When ordered Hf₀.₅Ti₀.₅Te₃ (Pm) is calculated with rVV10, the electronic DOS in a window of about ±0.2 eV centered on the Fermi energy is 0.339 states/eV per atom, the Voigt–Reuss–Hill shear modulus is 15.37 GPa, the VRH Young's modulus is 40.21 GPa and the Hill-averaged Poisson ratio is 0.308.
We ran AM05 on La₂Ni₄ZnGe₃ (P4̄m2) and found that its electronic DOS in a window of about ±0.2 eV centered on the Fermi energy is 0.678 states/eV per atom.
We ran r²SCAN+D3(BJ) on V₂MoS₅Te (P3m1) and found that its electronic DOS in a window of about ±0.2 eV centered on the Fermi energy is 0.254 states/eV per atom, its spin polarisation in the vicinity of the Fermi level is -68.04 % and its largest atomic spin magnetic moment is 0.975 μB.
When AuInTe4 (C2/m) (+3% biaxial strain in the (001) plane) is calculated with DFT-PBEsol, the electronic DOS in a window of about ±0.2 eV centered on the Fermi energy is 0.575 states/eV per atom, the energy difference ΔE with respect to the unstrained lattice is 19.72 meV atom⁻¹ and the avg. in-plane stress (+ = tension) is 3.417 GPa.
When TiPtSi (P6₃mc) is calculated with DFT-r2SCAN, the electronic DOS in a window of about ±0.2 eV centered on the Fermi energy is 0.314 states/eV per atom, the Voigt–Reuss–Hill shear modulus is 76.14 GPa, the VRH Young's modulus is 199.4 GPa, the ΔE relative to Pnma is 73.06 meV atom⁻¹, the Hill-averaged Poisson ratio is 0.309 and the speed of sound (longitudinal, polycrystalline) is 5.317 km s⁻¹.
We ran DFT (LDA) on SrPt2Zn3 (P6/mmm) (+2.25% shear strain between [11-20] and [1-100]) and found that its electronic DOS in a window of about ±0.2 eV centered on the Fermi energy is 0.352 states/eV per atom.
When Zr₃Mo (Immm) is calculated with DFT-HSE06, the electronic DOS in a window of about ±0.2 eV centered on the Fermi energy is 0.718 states/eV per atom and the mean Fermi velocity ⟨vF⟩ is 4.506 10⁵ m/s.
We ran LDA+SOC on rock-salt InN (Fm-3m) (+1% uniaxial strain along [111]) and found that its electronic DOS in a window of about ±0.2 eV centered on the Fermi energy is 0.051 states/eV per atom.